Simulation summary

gas-phase formation of SiHCl(CH3)2 and SiH2ClCH3 from SiH(CH3)3 and SiH2Cl2 via ligand exchange
functional: CCSD(T)//ωB97X-D3(BJ)
remark: not checked against measurements
Δ_rH(298 K): -19.2 kJ mol⁻¹

gaseous WHCl4
functional: ωB97M-V//PBE0-D3(BJ)
spin multiplicity of the ground state: 2

single titanium atom on the (110) face of molybdenum, adsorbed without reacting with the surface
functional: PBEsol
remark: the same calculation in r2SCAN+rVV10 missed its lab check
adsorption energy relative to the isolated gas-phase atom (positive = exothermic): 5.64 eV

polar orthorhombic (Pca21) Hf0.5Zr0.5O2 with Al on 6.25% of the cation sites and compensating vacancies on 1.56% of the O sites, (111) film at +1% biaxial strain, one quasi-random Hf15Zr15Al2O63 cell, uniform polarization reversal with oxygen crossing the cation planes, through Pbcm
functional: r2SCAN
remark: not checked against measurements
ferroelectric switching barrier: 166.3 meV per formula unit
reaction energy of polarization switching, E_final − E_initial, without dopant rearrangement: 13.4 meV per formula unit
½ΔP on switching, c-axis component: 76.3 μC cm⁻²

Σ59 (7-13)[11-2] symmetric tilt grain boundary in rock-salt TiC
functional: PBEsol
remark: not checked against measurements
work of separation, W_sep: 3.20 J/m^2

monoclinic HfO2(001) between Ti3AlC(001) electrodes, interstitial O (2.1 Å into the monoclinic HfO2(001) from the electrode's outer plane; nearest its centre are O at 0.0 Å, Hf at 2.0 Å and Hf at 2.1 Å) in a stack
functional: PBEsol on r²SCAN geometries
remark: atoms' shifts narrowly missed their lab check; one small model of the interface; includes a wider rearrangement of the stack; the stack's own moments are left out
initial-state Al 2p BE with the defect minus that without it, for one atom 2.9 Å from the defect center: -0.09 eV
initial-state contribution to the defect-induced O 1s binding-energy shift ΔE_B of an individual atom 3.0 Å from the defect center (algebraically lower of 2 distinct shifts at that distance): -0.23 eV
defect-induced initial-state O 1s binding-energy shift for one atom 3.0 Å from the defect center (higher-valued of 2 site types at that distance): -0.05 eV
initial-state Ti 2p BE with the defect minus that without it, for one atom 3.2 Å from the defect center: 0.06 eV
initial-state O 1s BE with the defect minus that without it, for one atom 3.3 Å from the defect center: -0.15 eV
initial-state Al 2p BE with the defect minus that without it, for one atom 3.3 Å from the defect center: -0.10 eV

gas-phase dissociative electron attachment e⁻ + Sn(iPr) → Sn + iPr⁻
functional: ωB97M-V//ωB97X-D3(BJ)
remark: not checked against measurements; an atom's spin-orbit lowering may be too small
0 K thermochemical threshold energy: 2.13 eV

all-amorphous Al2O3-on-Si3N4 stack, Al atom (bonded to 3 O at 1.74 to 1.80 Å and 1 N at 1.88 Å; 1.4 Å into the amorphous Al2O3 from the interface) in a stack
functional: HSE06 ΔSCF
remark: atoms' shifts narrowly missed their lab check; one small model of the interface; the frozen core made Al's shifts 12% off in test molecules
ΔE_B(Al 2p) referenced to the average line position inside the a-Al2O3 layer: 0.13 eV

Cu in Fm-3m, interstitial F at the 1/2⟨110⟩ 60° dislocation, Burgers vector 1/2⟨110⟩, line along ⟨110⟩, glide plane (111), one defect per 7.6 Å of line
functional: RPBE on PBEsol geometries
remark: the same calculation in r2SCAN missed its lab check
dislocation binding energy E_b (E_b > 0 means attraction): 1.00 eV

wurtzite GaN in P63mc, interstitial Ti, charge +2, spin 1, about C3v symmetry
functional: HSE06
total gallium spin population: 0.18 electrons
total nitrogen spin population: 0.37 electrons
total titanium spin population: 1.45 electrons

Ti-doped tetragonal ZrO2 (P42/nmc) with 3.12% of the cation sites substituted, relaxed lattice parameters and positions (zero stress), one Zr31TiO64 SQS, no configurational averaging
functional: r2SCAN
remark: not checked against measurements
pseudocubic short-axis length: 5.087 Å
second-longest pseudocubic lattice parameter: 5.087 Å
longest pseudocubic lattice parameter: 5.225 Å

α-cristobalite SiO2(101) with 4.9 Q3 silanols (single Si-OH) per nm², reaction O-H* + SiHCl3 → O-SiHCl2* + HCl (first ligand exchange), surface supercell of 1.63 nm²
functional: transition-state theory on r²SCAN+rVV10
remark: this method missed its lab check on barriers
common logarithm of the rate constant in s⁻¹ for the adsorbed reactant to cross the barrier at 300 °C: 5.1
common logarithm of the rate constant in s⁻¹ for the adsorbed reactant to cross the barrier at 400 °C: 6.0

HF on p(2×2)-O/Pt(111), 0.25 ML O in fcc hollows, undissociated, 0.94 molecules/nm²
functional: vdW-DF2
remark: not checked against measurements
adsorption energy E_ads (negative = exothermic): -0.26 eV

the aqueous oxidation of the Si-H bond of Si(SiH3)F2-H (a cluster model of silicon) by HO2⁻, 3 further explicit waters, etchant at 1 mol/L, multistep oxidation
functional: LC-ωPBE-D3(BJ)/SMD//B3LYP-D4
remark: this method missed its lab check
ΔG‡ at 25 °C (maximum rise in G from the reactants or any prior minimum): 89.2 kJ mol⁻¹
log10(k_Eyring/s⁻¹) per bond at 25 °C with 1 mol/L etchant: -2.8

SnO2 (tetragonal, P42/mnm) with 6.25% P occupancy of the Sn site (1.7×10²¹ cm⁻³), periodic neutral impurities, r2SCAN lattice of the undoped host, spin-orbit coupling neglected
functional: TASK on r²SCAN geometries
remark: not checked against measurements
electron Fermi energy (E_F − E_c) from the unperturbed host band structure at the same carrier concentration: 1.494 eV
rigid-band DOS at E_F of the host at the same n-type carrier concentration: 2.3e+21 per eV per cm³

alpha-OSn, complex of H in an interstitial position and H in an interstitial position (H_i–H_i), charge +2, atom: O with 1 H at 0.99 Å, 3 Sn at 2.21 to 2.72 Å and 1 O at 2.72 Å, 1.0 Å from the defect
functional: PBEsol ΔSCF on r²SCAN geometries
remark: such values missed their lab check
O 1s core-level shift relative to the perfect crystal: 1.73 eV

cleavage of iodine from surface-bound SiBr2I2, with SiBr2I and I both staying adsorbed, on NbSi2(10-12) terminated by silicon
functional: RPBE//rev-vdW-DF2
remark: not checked against measurements
reaction energy with each species adsorbed separately: -1.33 eV

monoclinic HfO2(-111) hydroxylated to 2.3 bridged and 2.3 terminal OH groups/nm², surface Hf atom (bonded to 6 O, and to F of the adsorbate; 1.9 Å below the adsorbate-free surface's top heavy atom) beside intact adsorbed CHF3, adsorbate coverage of 0.76 per nm²
functional: r²SCAN ΔSCF on r²SCAN+rVV10 geometries
remark: its lab check passed, but had no case like this; its calibration, in a metal, may not carry over; less sure for a transition metal in a compound
Hf 4f7/2 BE (vs. E_vac of the adsorbate-free surface, one-point calibration to experiment): 21.57 eV

C in Fd-3m, Mg on C's site, charge +1, spin 3/2, about Td symmetry
functional: HSE06
remark: such values missed their lab check; not corrected for spin contamination; values under 150 MHz may be the supercell's
D_SS: 0.00 MHz
absolute value of the rhombic ZFS parameter E (spin-spin part): 0.00 MHz

GaInO4Zn in P2/m, P-on-O substitution (PO), chemically ordered cations, lowest-energy relaxed structure in each charge state
functional: HSE06
remark: not checked against measurements
relaxation volume in charge state +1 with the Fermi level at the valence band maximum: 20.3 Å3
relaxation volume ΔV_rel of the +1 charge state, Fermi energy at the conduction band edge: 24.0 Å3
dΔE_f/dε for (001) in-plane biaxial strain (positive in tension), q = +1, ε_F = 0 at the VBM: 20 meV/%
strain sensitivity of the charged-state formation energy at the VBM, q = +1, uniaxial tensile stress along [100], signed per unit tensile strain: 2 meV/%

isolated system of one neutral calcium atom and one neutral manganese atom, energetically lowest electronic state obtained
functional: scalar-relativistic r²SCAN
splitting between the two lowest-energy electron configurations found (R = 0.3 Å): 0.81 eV
splitting between the two lowest-energy electron configurations found (R = 0.35 Å): 0.97 eV
splitting between the two lowest-energy electron configurations found (R = 0.4 Å): 0.70 eV
splitting between the two lowest-energy electron configurations found (R = 0.45 Å): 0.40 eV
splitting between the two lowest-energy electron configurations found (R = 0.5 Å): 0.15 eV
splitting between the two lowest-energy electron configurations found (R = 0.9 Å): 0.89 eV

CuAu-ordered Ga0.5Al0.5As, H-on-As substitution (HAs), ordered alloy
functional: r2SCAN
Bader charge of the H atom in charge state +2: -0.80 e
Bader charge of the H atom in charge state 0: -0.83 e
Bader charge of the H atom in charge state -2: -0.85 e

gas-phase formation of ZnHCl and SiHCl3 from ZnCl2 and SiH2Cl2 via ligand exchange
functional: transition-state theory with Eckart tunneling on ωB97M-V//ωB97X-D3(BJ)
remark: not checked against measurements
log10 of the per-collision reaction probability at 100 °C in the high-pressure limit: -16.8
log10 of the per-collision reaction probability at 200 °C in the high-pressure limit: -14.2
log10 of the per-collision reaction probability at 300 °C in the high-pressure limit: -12.5
log10 of the per-collision reaction probability at 400 °C in the high-pressure limit: -11.3

organosilicate glass (SiCOH) with 25% of its bridges as Si-CH2-Si (Si32C16O48H32 model), reaction Si-C + H2O → Si-OH + H-C of one molecule with one Si-C bond, representative scissile bond of 1.86 Å, attacked Si center bearing 2 O and 2 C, departing C bearing 2 H and 2 Si, angled 108°, 110° and 118° from that bond
functional: transition-state theory on r²SCAN+rVV10
remark: not checked against measurements; the glass is a bond-switching model; may be several orders of magnitude too high; no tunnelling or back reaction
log10 of the first-order rate constant in s⁻¹ at 25 °C for a molecule adjacent to the bond: -28.5
reaction rate per bond at 25 °C in equilibrium with a gas reservoir at 1 bar (log10 of the value in s⁻¹): -28.5

antipolar orthorhombic (Pbca) HfO2 with Ni on 9.38% of the cation sites and compensating vacancies on 4.69% of the O sites, stress-free, one quasi-random Hf29Ni3O61 cell
functional: r²SCAN+rVV10
remark: an electronic state is unsure
ECN(Ni): 5.1
mean Ni bond length: 2.050 Å
ECN(Hf): 6.6
mean Hf bond length: 2.123 Å
ECN(O): 3.4
mean O bond length: 2.118 Å

bare platinum(111) versus amorphous SiO2, OH coverage 4.1 nm⁻², initial uptake of (1-ethyl-1,4-cyclohexadiene)(ethylbenzene)ruthenium with no inhibitor, precursor pressure at the surface 10 Pa
functional: transition-state theory on optB88-vdW//r²SCAN+rVV10 (no better than guessing on published processes)
remark: r2SCAN+rVV10 missed its lab check on sticking probabilities; first steps on ideal surfaces, not a film's selectivity; one patch of a glass that a learned potential made; the reference surface relaxed to a lower form; the slab has a lower form; this approach missed its lab check on selectivity; uptake on Pt(111) may be too high; uptake on SiO2 is rough
orders of magnitude by which uptake on Pt(111) is faster than on SiO2 at 150 °C: 0.9

gaseous tin dichloride (SnCl2), Cl atom (bonded to Sn; one of 2 alike), isolated molecule
functional: HSE06 ΔSCF on r²SCAN+rVV10 geometries
Cl 2p3/2 BE (vs. E_vac, one-point calibration to experiment): 205.12 eV
Cl 2p3/2 binding energy shift relative to Cl bonded to H in gas-phase HCl: -2.27 eV

scission of SiClI2* into SiI2* and Cl* on the (011) face of PtSi terminated by Si (axes b < a < c)
functional: harmonic transition-state theory on r²SCAN+rVV10//rev-vdW-DF2
remark: the same calculation in rev-vdW-DF2 missed its lab check on barriers; a bond is so stretched that an adsorbate may be little more than its pieces; an earlier saddle may be higher; further bonds break past the saddle
log10 of the rate constant of the forward reaction in s⁻¹ at 200 °C: 12.0
log10 of the rate constant of the forward reaction in s⁻¹ at 300 °C: 12.1
log10 of the rate constant of the forward reaction in s⁻¹ at 400 °C: 12.1

CH3CHCH adsorbate on Ir(111)
functional: rev-vdW-DF2
remark: some starts fell apart, so it may be short-lived
minimum adsorbate–surface C–Ir distance: 2.08 Å
longest carbon-hydrogen bond length in the adsorbate: 1.11 Å
length of the longest C-C bond within the adsorbed species: 1.52 Å

bare W(110), Ru atom (bonded to 6 C, and to 3 W of the surface) of intact adsorbed RuCp2, coverage 0.88 per nm²
functional: r²SCAN on r²SCAN+rVV10 geometries
remark: partly dissociated, with a bond stretched by over 18%
net Bader charge of the ruthenium atom in the ground state: 0.12 e
Ru Bader charge (core-hole state, incl. hole charge): -0.16 e
ΔN_Bader of the adsorbate (core-hole state minus ground state, overestimates charge transfer): 0.96

OSG (SiCOH) with two methyl groups per three Si atoms (modeled as Si27C18O45H54), reaction Si-CH3 + H2 → Si-H + CH4 of one molecule with one Si-CH3 bond, scission of one 1.84 Å bond chosen for its low-energy product, with 3 O and 1 C around the attacked silicon and 3 H and 1 Si around the leaving carbon, whose other bonds lie 107°, 112° and 113° from it
functional: r²SCAN+rVV10
remark: the glass is a bond-switching model; other bonds change too
zero-point vibrational energy (ZPVE) correction to the saddle-point energy relative to the free molecule and the gas-free glass: 0.13 eV

wurtzite AlN, Si-on-Al substitution (SiAl), charge -1, atom: Al with 4 N at 1.90 to 2.00 Å and 1 Si at 2.45 Å, 2.5 Å from the defect
functional: r2SCAN
net Bader charge on Al in the ground state: 2.38 e
Bader charge difference Δq of Al (defective minus pristine crystal): -0.02 e